Compound & Symmetry & System & Functional & Remark & Result & lab value \\
\hline
PtAs & P6$_3$/mmc & (11$\bar{2}$0) surface, 3.9 Å film & PET-MAD-S 1.6 (machine-learned potential) & - & γ$_{surf}$ 0.39 J m⁻² & - \\
LaSc$_2$RuO$_6$ & R3 & - & PBEsol & - & unit-cell edge length a 5.444 angstrom; unit-cell edge length c 14.44 angstrom & - \\
Be$_3$ZnSTeSe$_2$ & Cm & (010) surface, 15.2 Å film & r2SCAN+D4 & - & γ$_{surf}$ 0.80 J m⁻² & - \\
InGaSc4N6 & Cm & - & LAK & doubtful: it includes the strain energy of another functional's geometry & formation energy per atom -1.37 eV/atom & - \\
RbAg$_2$I$_3$ & Cmcm & - & PBEsol & - & conduction-band effective mass 0.25 m_0 & - \\
R8 Ge & - & - & r²SCAN & - & unit-cell edge length a 9.888 angstrom; unit-cell edge length c 5.909 angstrom; density 5.785 g cm⁻³; average nearest-neighbor distance ⟨d$_{NN}$⟩ 2.465 angstrom; mean bond length at the Ge site for 4-fold coordination 2.491 angstrom & Ge (α, Fd-3m): density = 5.32 g/cm³ \\
rock-salt NaF & - & sulfur replacing fluorine (SF), 1 in 16 & PBE & - & M$_{tot}$ per cell 1 μ_B; maximum spin magnetic moment on a single atom 0.934 μ_B & - \\
Li$_2$ZnOSe & P4/mmm & neutral selenium antisite on the zinc site (SeZn), 40-atom cell & r²SCAN & - & calculated energy of the lowest unoccupied state relative to the highest occupied state 0.333 eV & - \\
CaMg$_2$ & P6$_3$/mmc & neutral magnesium antisite on the calcium site (MgCa), 36-atom cell & r²SCAN & - & DOS within ~0.4 eV of E$_F$ 0.588 states/eV per atom & - \\
CrMnAlSb & P2$_1$ & (001) surface, 5.0 Å film & PBE & - & γ$_{surf}$ 0.90 J m⁻² & - \\
CrIBr$_2$ & - & two-dimensional crystal & WC & doubtful: it includes the strain energy of another functional's geometry & formation energy per atom -0.83 eV/atom & - \\
ZnSiN$_2$ & R3m & (11$\bar{2}$0) surface, 6.1 Å film & LDA & - & average nearest-neighbor distance ⟨d$_{NN}$⟩ 1.738 angstrom; film thickness t from the outermost nuclear positions 5.191 angstrom; separation of the closest pair of atoms 1.632 angstrom & - \\
LiCr3O8 & Pnnm & - & PBEsol & not the ground state & maximum spin magnetic moment on a single atom 2.082 μ_B & - \\
Mg2InGa3O8 & R-3m & neutral O vacancy (next to 2 Ga, 1 In and 1 Mg), 28-atom cell, from the pure elements & SevenNet-0 (machine-learned potential) & - & energy of formation 5.10 eV & - \\
wurtzite CdS & - & neutral vacancy on the sulfur sublattice (VS), 36-atom cell, S-rich & PBE+D3(BJ) & doubtful: it includes the strain energy of another functional's geometry & energy of formation 2.48 eV & - \\
In$_2$AlN$_3$ & - & (100) surface slab, about 10 Å thick (on the ordered crystal's own axes), with Sb for the outermost In & PBE & - & average nearest-neighbor distance ⟨d$_{NN}$⟩ 1.984 angstrom; height difference Δz between the highest and lowest atoms 8.840 angstrom; substituent–host NN distance in the slab 2.087 angstrom & - \\
AuSbTe$_2$ & R3m & - & SCAN & - & calculated bandgap energy 0.00 eV & - \\
B2 CsH & - & (110) surface, 10.9 Å film & PBEsol & doubtful: it includes the strain energy of another functional's geometry & γ$_{surf}$ 0.19 J m⁻² & - \\
GaAlAsSb & R3m & Si substituting for As, 1 in 7 & PBEsol & - & unit-cell edge length a 4.152 angstrom; unit-cell edge length c 20.64 angstrom; avg. dopant–NN distance (4 neighbors) 2.438 angstrom; lattice volume change on a per-atom basis -0.305 % & - \\
Ta2NbCN2 & Amm2 & - & PET-MAD-S 1.6 (machine-learned potential) & - & formation energy per atom -1.02 eV/atom & - \\
InGaS$_2$ & R3m & two-dimensional crystal, 2 layers & PBE+D3(BJ) & doubtful & ionization energy 6.32 eV & - \\
rock-salt NaH & - & (110) surface, 5.1 Å film & revPBE & - & EA 1.45 eV & - \\
MnCoGe$_2$ & C2/m & - & vdW-DF-cx & - & DOS within ~0.2 eV of E$_F$ 0.666 states/eV per atom; spin polarisation near the Fermi level 35.06 %; maximum spin magnetic moment on a single atom 0.828 μ_B & - \\
Ca$_2$N & R$\bar{3}$m & - & LDA & - & DOS within ~0.4 eV of E$_F$ 0.314 states/eV per atom & - \\